Computed values

When (Zn, Ta) co-doped SrZrO3 perovskite (1 Zn and 2 Ta on Zr sites per 8 f.u.) (stress-free P-1 structure, most stable ordering found, pseudocubic frame with a ≤ b ≤ c) is calculated with GGA-PBEsol (remark: the same calculation in r2SCAN+rVV10 missed its lab check), the soft-mode frequency along the a axis is 208 cm⁻¹, the wavenumber of the soft transverse optical phonon polarised along b is 100 cm⁻¹, the soft-mode frequency along the c axis is 191 cm⁻¹, the soft-mode fraction of the ionic dielectric tensor component ε_ion,aa is 0.11, the soft-mode fraction of the ionic dielectric constant along b is 0.11 and the soft-mode fraction of the ionic dielectric tensor component ε_ion,cc is 0.08.

We ran LDA on (Mg, W) co-doped SrZrO3 perovskite (1 Mg and 1 W on Zr sites per 8 f.u.) (stress-free P-1 structure, most stable ordering found, pseudocubic frame with a ≤ b ≤ c) (remark: the same calculation in r2SCAN+rVV10 missed its lab check) and found that its soft-mode frequency along the a axis is 88 cm⁻¹, its wavenumber of the soft transverse optical phonon polarised along b is 93 cm⁻¹, its soft-mode frequency along the c axis is 139 cm⁻¹, its soft-mode fraction of the ionic dielectric tensor component ε_ion,aa is 0.20, its soft-mode fraction of the ionic dielectric constant along b is 0.15 and its soft-mode fraction of the ionic dielectric tensor component ε_ion,cc is 0.15.

When Ta-site-substituted KTaO3 in the perovskite structure (4 Nb per 8 f.u.) (one SQS realization, cell and ions fully relaxed at 0 GPa, Cc, axes a_pc ≤ b_pc ≤ c_pc) is calculated with r2SCAN+rVV10 (remark: this method missed its lab check; the cell is polar, so this may be a frozen ferroelectric's response; the soft mode is very sensitive to the pseudopotentials), the soft-mode frequency along the a axis is 93 cm⁻¹, the wavenumber of the soft transverse optical phonon polarised along b is 95 cm⁻¹, the soft-mode frequency along the c axis is 95 cm⁻¹, the soft-mode fraction of the ionic dielectric tensor component ε_ion,aa is 0.23, the soft-mode fraction of the ionic dielectric constant along b is 0.19 and the soft-mode fraction of the ionic dielectric tensor component ε_ion,cc is 0.19.

We ran r2SCAN+rVV10 on rutile TiO2 with 1 Gd for Ti and 1 Ta for Ti in 16 formula units (lowest arrangement found, stress-free, space group Cm, the ideal rutile cell's axes a ≤ b) (remark: this method missed its lab check; the rutile cell can't hold a distortion that may lower it; functionals disagree on how polar it is; the cell is polar, so this may be a frozen ferroelectric's response; undoped rutile TiO2 comes out much too soft) and found that its soft-mode frequency along the a axis is 35 cm⁻¹, its wavenumber of the soft transverse optical phonon polarised along b is 35 cm⁻¹, its soft-mode frequency along the c axis is 62 cm⁻¹, its soft-mode fraction of the ionic dielectric tensor component ε_ion,aa is 0.24, its soft-mode fraction of the ionic dielectric constant along b is 0.24 and its soft-mode fraction of the ionic dielectric tensor component ε_ion,cc is 0.19.

When TiO2 (anatase, 16 f.u.) with Ti partially replaced by 2 In and 1 Mo (stress-free C2 structure, lowest-energy arrangement identified, parent anatase axes, a ≤ b) is calculated with GGA-PBEsol (remark: the same calculation in r2SCAN+rVV10 missed its lab check; functionals disagree on whether it's polar; the cell is polar, so this may be a frozen ferroelectric's response), the soft-mode frequency along the a axis is 100 cm⁻¹, the wavenumber of the soft transverse optical phonon polarised along b is 100 cm⁻¹, the soft-mode frequency along the c axis is 303 cm⁻¹, the soft-mode fraction of the ionic dielectric tensor component ε_ion,aa is 0.11, the soft-mode fraction of the ionic dielectric constant along b is 0.11 and the soft-mode fraction of the ionic dielectric tensor component ε_ion,cc is 0.29.

When a (001) SrTiO3/SrZrO3 perovskite SL (period of 2 and 2 cation planes, no applied stress, Pmc21, pseudocubic lattice vectors with a ≤ b) is calculated with GGA-PBEsol (remark: the same calculation in r2SCAN+rVV10 missed its lab check; the cell is polar, so this may be a frozen ferroelectric's response; omits the quantum motion that keeps real SrTiO3 non-polar), the soft-mode frequency along the a axis is 146 cm⁻¹, the wavenumber of the soft transverse optical phonon polarised along b is 146 cm⁻¹, the soft-mode frequency along the c axis is 104 cm⁻¹, the soft-mode fraction of the ionic dielectric tensor component ε_ion,aa is 0.12, the soft-mode fraction of the ionic dielectric constant along b is 0.12 and the soft-mode fraction of the ionic dielectric tensor component ε_ion,cc is 0.32.

We ran GGA-PBEsol on Ruddlesden-Popper-type Sr4Ti3O10 with barium substituting for 2 of the strontium atoms in 2 formula units (lowest arrangement found, stress-free, space group Cm, the ideal Ruddlesden-Popper cell's axes a ≤ b) (remark: the same calculation in r2SCAN+rVV10 missed its lab check; functionals disagree on whether it's polar; the cell is polar, so this may be a frozen ferroelectric's response) and found that its soft-mode frequency along the a axis is 49 cm⁻¹, its wavenumber of the soft transverse optical phonon polarised along b is 49 cm⁻¹, its soft-mode frequency along the c axis is 176 cm⁻¹, its soft-mode fraction of the ionic dielectric tensor component ε_ion,aa is 0.41, its soft-mode fraction of the ionic dielectric constant along b is 0.41 and its soft-mode fraction of the ionic dielectric tensor component ε_ion,cc is 0.11.

When a Ruddlesden-Popper Sr5Ti4O13 supercell (2 f.u.) containing 2 La on the Sr sublattice and 2 Sc on the Ti sublattice (lowest-energy arrangement found, stress-free, space group P-1, axes of the ideal Ruddlesden-Popper cell with a ≤ b) is calculated with LDA (remark: the same calculation in r2SCAN+rVV10 missed its lab check), the soft-mode frequency along the a axis is 109 cm⁻¹, the wavenumber of the soft transverse optical phonon polarised along b is 109 cm⁻¹, the soft-mode frequency along the c axis is 193 cm⁻¹, the soft-mode fraction of the ionic dielectric tensor component ε_ion,aa is 0.16, the soft-mode fraction of the ionic dielectric constant along b is 0.13 and the soft-mode fraction of the ionic dielectric tensor component ε_ion,cc is 0.15.

We ran LDA on rutile TiO2 with 2 Dy for Ti and 1 O vacancy in 12 formula units (lowest arrangement found, stress-free, space group P1, the ideal rutile cell's axes a ≤ b) (remark: the same calculation in r2SCAN+rVV10 missed its lab check; the rutile cell is partly reconstructed; the rutile cell can't hold a distortion that may lower it; the cell is polar, so this may be a frozen ferroelectric's response; undoped rutile TiO2 comes out much too soft) and found that its soft-mode frequency along the a axis is 266 cm⁻¹, its soft-mode fraction of the ionic dielectric tensor component ε_ion,aa is 0.11 and its soft-mode fraction of the ionic dielectric constant along b is 0.10.

We ran LDA on Sr-site-substituted SrTiO3 in the perovskite structure (4 Ba per 8 f.u.) (one quasi-random cell, (110) film at 0% biaxial strain, space group Cc, pseudocubic axes a ≤ b) (remark: the same calculation in r2SCAN+rVV10 missed its lab check; for one orientation of the dopants; the cell is polar, so this may be a frozen ferroelectric's response; r2SCAN+rVV10 missed a lab check of how strain shifts anatase's soft mode; omits the quantum motion that keeps real SrTiO3 non-polar) and found that its soft-mode frequency along the a axis is 83 cm⁻¹, its wavenumber of the soft transverse optical phonon polarised along b is 83 cm⁻¹, its soft-mode frequency along the c axis is 83 cm⁻¹, its soft-mode fraction of the ionic dielectric tensor component ε_ion,aa is 0.13, its soft-mode fraction of the ionic dielectric constant along b is 0.13 and its soft-mode fraction of the ionic dielectric tensor component ε_ion,cc is 0.54.

We ran GGA-PBEsol on rutile TiO2 with 2 Sc for Ti and 1 Mo for Ti in 16 formula units (lowest arrangement found, stress-free, space group Cm, the ideal rutile cell's axes a ≤ b) (remark: the same calculation in r2SCAN+rVV10 missed its lab check; the rutile cell can't hold a distortion that may lower it; functionals give different space groups; the cell is polar, so this may be a frozen ferroelectric's response; undoped rutile TiO2 comes out much too soft) and found that its soft-mode frequency along the a axis is 27 cm⁻¹, its wavenumber of the soft transverse optical phonon polarised along b is 27 cm⁻¹, its soft-mode frequency along the c axis is 26 cm⁻¹, its soft-mode fraction of the ionic dielectric tensor component ε_ion,aa is 0.83, its soft-mode fraction of the ionic dielectric constant along b is 0.83 and its soft-mode fraction of the ionic dielectric tensor component ε_ion,cc is 0.88.

We ran GGA-PBEsol on a (001) SrTiO3/SrHfO3 perovskite SL (period of 2 and 2 cation planes, no applied stress, Pmc21, pseudocubic lattice vectors with a ≤ b) (remark: the same calculation in r2SCAN+rVV10 missed its lab check; the cell is polar, so this may be a frozen ferroelectric's response; omits the quantum motion that keeps real SrTiO3 non-polar) and found that its soft-mode frequency along the a axis is 256 cm⁻¹, its wavenumber of the soft transverse optical phonon polarised along b is 256 cm⁻¹, its soft-mode frequency along the c axis is 105 cm⁻¹, its soft-mode fraction of the ionic dielectric tensor component ε_ion,aa is 0.15, its soft-mode fraction of the ionic dielectric constant along b is 0.15 and its soft-mode fraction of the ionic dielectric tensor component ε_ion,cc is 0.20.

We ran r2SCAN+rVV10 on perovskite CaTiO3 with 1 Na for Ca and 1 Ta for Ti in 8 formula units (one quasi-random cell, stress-free, space group P1, pseudocubic axes a ≤ b ≤ c) (remark: this method missed its lab check; the perovskite cell's tilts and polarity may come from its cation order; the cell is polar, so this may be a frozen ferroelectric's response; its force constants are noisier than usual) and found that its soft-mode frequency along the a axis is 94 cm⁻¹, its wavenumber of the soft transverse optical phonon polarised along b is 49 cm⁻¹, its soft-mode frequency along the c axis is 206 cm⁻¹, its soft-mode fraction of the ionic dielectric tensor component ε_ion,aa is 0.29, its soft-mode fraction of the ionic dielectric constant along b is 0.70 and its soft-mode fraction of the ionic dielectric tensor component ε_ion,cc is 0.19.

When TiO2 (anatase, 12 f.u.) with Ti partially replaced by 4 Zn and 8 Ta (most stable of the configurations tested, unstressed P-1 structure, axes as in ideal anatase with a ≤ b) is calculated with GGA-PBEsol (remark: the same calculation in r2SCAN+rVV10 missed its lab check), the soft-mode frequency along the a axis is 230 cm⁻¹, the wavenumber of the soft transverse optical phonon polarised along b is 173 cm⁻¹, the soft-mode frequency along the c axis is 155 cm⁻¹, the soft-mode fraction of the ionic dielectric tensor component ε_ion,aa is 0.13, the soft-mode fraction of the ionic dielectric constant along b is 0.15 and the soft-mode fraction of the ionic dielectric tensor component ε_ion,cc is 0.15.

We ran LDA on perovskite SrZrO3 with 2 Na for Sr and 1 O vacancy in 8 formula units (lowest arrangement found, stress-free, space group Pm, pseudocubic axes a ≤ b ≤ c) (remark: the same calculation in r2SCAN+rVV10 missed its lab check; the cell is polar, so this may be a frozen ferroelectric's response) and found that its soft-mode frequency along the a axis is 76 cm⁻¹, its wavenumber of the soft transverse optical phonon polarised along b is 211 cm⁻¹, its soft-mode frequency along the c axis is 103 cm⁻¹, its soft-mode fraction of the ionic dielectric tensor component ε_ion,aa is 0.18, its soft-mode fraction of the ionic dielectric constant along b is 0.11 and its soft-mode fraction of the ionic dielectric tensor component ε_ion,cc is 0.11.

When perovskite BaZrO3 with 1 In for Zr and 1 F for O in 8 formula units (lowest arrangement found, stress-free, space group Pm, pseudocubic axes a ≤ b ≤ c) is calculated with r2SCAN+rVV10 (remark: this method missed its lab check; the cell is polar, so this may be a frozen ferroelectric's response; its symmetry isn't settled), the soft-mode frequency along the a axis is 116 cm⁻¹, the wavenumber of the soft transverse optical phonon polarised along b is 120 cm⁻¹, the soft-mode frequency along the c axis is 105 cm⁻¹, the soft-mode fraction of the ionic dielectric tensor component ε_ion,aa is 0.38, the soft-mode fraction of the ionic dielectric constant along b is 0.29 and the soft-mode fraction of the ionic dielectric tensor component ε_ion,cc is 0.41.

When Ga/W co-substituted rutile TiO2 (2 Ga and 1 W per 16 f.u., each replacing one Ti) (lowest-total-energy arrangement found, relaxed lattice and positions, Fmm2, b ≥ a in ideal rutile axes) is calculated with GGA-PBEsol (remark: the same calculation in r2SCAN+rVV10 missed its lab check; the cell is polar, so this may be a frozen ferroelectric's response; undoped rutile TiO2 comes out much too soft), the soft-mode frequency along the a axis is 30 cm⁻¹, the wavenumber of the soft transverse optical phonon polarised along b is 30 cm⁻¹, the soft-mode frequency along the c axis is 51 cm⁻¹, the soft-mode fraction of the ionic dielectric tensor component ε_ion,aa is 0.64, the soft-mode fraction of the ionic dielectric constant along b is 0.64 and the soft-mode fraction of the ionic dielectric tensor component ε_ion,cc is 0.59.

We ran GGA-PBEsol on a (111) superlattice of perovskite BaTiO3 and BaZrO3 (2 and 2 cation planes in turn, stress-free, space group P1, pseudocubic axes a ≤ b ≤ c) (remark: the same calculation in r2SCAN+rVV10 missed its lab check; functionals disagree on whether it's polar; the cell is polar, so this may be a frozen ferroelectric's response) and found that its soft-mode frequency along the a axis is 43 cm⁻¹, its wavenumber of the soft transverse optical phonon polarised along b is 43 cm⁻¹, its soft-mode frequency along the c axis is 43 cm⁻¹, its soft-mode fraction of the ionic dielectric tensor component ε_ion,aa is 0.94, its soft-mode fraction of the ionic dielectric constant along b is 0.36 and its soft-mode fraction of the ionic dielectric tensor component ε_ion,cc is 0.16.

We ran r2SCAN+rVV10 on perovskite SrHfO3 doped with Bi and K on the Sr site (1 and 1 per 8 formula units, respectively) (most stable configuration found, stress-free, Pm symmetry, pseudocubic setting (a ≤ b ≤ c)) (remark: this method missed its lab check; the cell is polar, so this may be a frozen ferroelectric's response) and found that its soft-mode frequency along the a axis is 51 cm⁻¹, its wavenumber of the soft transverse optical phonon polarised along b is 37 cm⁻¹, its soft-mode frequency along the c axis is 63 cm⁻¹, its soft-mode fraction of the ionic dielectric tensor component ε_ion,aa is 0.18, its soft-mode fraction of the ionic dielectric constant along b is 0.46 and its soft-mode fraction of the ionic dielectric tensor component ε_ion,cc is 0.16.

When rutile TiO2 with 1 B for Ti and 1 interstitial H in 16 formula units (lowest arrangement found, stress-free, space group P1, the ideal rutile cell's axes a ≤ b) is calculated with GGA-PBEsol (remark: the same calculation in r2SCAN+rVV10 missed its lab check; the rutile cell can't hold a distortion that may lower it; the cell is polar, so this may be a frozen ferroelectric's response; undoped rutile TiO2 comes out much too soft), the soft-mode frequency along the a axis is 64 cm⁻¹, the wavenumber of the soft transverse optical phonon polarised along b is 79 cm⁻¹, the soft-mode frequency along the c axis is 64 cm⁻¹, the soft-mode fraction of the ionic dielectric tensor component ε_ion,aa is 0.35, the soft-mode fraction of the ionic dielectric constant along b is 0.21 and the soft-mode fraction of the ionic dielectric tensor component ε_ion,cc is 0.18.